Crystal; Space group; Method; Remark; Result
TiAsO4; Cm; r2SCAN+U; -; "hole effective mass along the b axis 2.3 m₀; effective mass of holes at 9° to the a-axis 2.4 m₀; valence-band hole effective mass at an angle of 9° to the reciprocal axis c* 6.0 m₀"
Cr-Al compound CrAl; Fd-3m; r²SCAN; -; "3d orbital population per Cr atom (occupied states) 5.2; occupied Cr 3d band center relative to the valence band maximum -1.93 eV; 3p orbital population per Al atom (occupied states) 2.4; occupied Al 3p band center relative to the valence band maximum -3.70 eV"
sodium chromium fluoride (NaCrF4); P2_1/c; r2SCAN+U; -; formation energy from the elements -3.1 eV/atom
scandium zirconium titanium nitride (Sc3Zr2TiN6); C2/m; r²SCAN; -; "electric field gradient V_zz at Zr -0.60 ×10²¹ V/m²; (V_xx − V_yy)/V_zz at the Zr site 0.91; Zr quadrupolar coupling constant C_Q (absolute value) 2.57 MHz; highest nuclear quadrupole resonance frequency of zirconium 0.690 MHz; electric field gradient V_zz at Ti -0.97 ×10²¹ V/m²; (V_xx − V_yy)/V_zz at the Ti site 0.49"
yttrium chromium nitride (Y2CrN4); P2_1/m; r²SCAN; elastically unstable; "stiffness coefficient c11 249 GPa; stiffness coefficient c12 61.0 GPa; stiffness coefficient c13 105 GPa; stiffness coefficient c22 128 GPa; stiffness coefficient c23 70.8 GPa; stiffness coefficient c33 259 GPa"
AgBO2; Cc; HSE; -; theoretical bandgap energy 2.8 eV
calcium scandium boride (CaScB12); P4/mmm; r²SCAN; -; "imaginary part of the interband dielectric function at 0.5 eV 8.9; imaginary part of the interband dielectric function at 0.75 eV 1.3; imaginary part of the interband dielectric function at 1 eV 1.7; imaginary part of the interband dielectric function at 1.25 eV 6.1; imaginary part of the interband dielectric function at 1.5 eV 3.8; imaginary part of the interband dielectric function at 2 eV 5.6"
Tl2PdI2Br2; Pmm2; r2SCAN+rVV10; -; "mean Tl Bader volume 31.2 Å^3; mean Pd Bader volume 23.7 Å^3; mean I Bader volume 42.6 Å^3; mean Br Bader volume 34.6 Å^3"
lanthanum nickel silicide (LaNi5Si2); Immm; r²SCAN; -; "mean La Bader volume 19.6 Å^3; mean Ni Bader volume 13.3 Å^3; mean Si Bader volume 12.4 Å^3"
RaLuSi4N7; P63mc; r2SCAN+SOC; -; "spin splitting of the valence band 0.00 meV; magnitude of the conduction-band spin splitting 0.00 meV"
D03 AlCu3; -; r²SCAN; -; "unscreened plasma energy of the conduction electrons 9.29 eV; lowest-energy plasmon 2.46 eV; transparency bandwidth above the plasmon resonance 0.01 eV; plasmonic quality factor −ε_1/ε_2 at 633 nm 10; percentage of solar radiation absorbed by an opaque slab 18 %; T_lum (film thickness 10 nm) 76 %"
Sr-La-Mg compound SrLa2Mg; Immm; r²SCAN; -; "imaginary part of the interband dielectric function at 0.5 eV 73; imaginary part of the interband dielectric function at 0.75 eV 45; imaginary part of the interband dielectric function at 1 eV 35; imaginary part of the interband dielectric function at 1.25 eV 28; imaginary part of the interband dielectric function at 1.5 eV 26; imaginary part of the interband dielectric function at 2 eV 16"